First-principles data

compound, symmetry, case, method, PBE energy relative to the lower-energy structure reported in the trial [meV per atom]
ThSi2-type BaGe2, I41/amd, compare: structure, PBE against the same structure, 27
Co₃O₄, Cmmm, compare: structure, PBE against the same structure, 43
LuAuGe, F-43m, compare: structure, PBE against the same structure, 51
Na₂ZnO₂, Ibam, compare: structure, PBE against the same structure, 22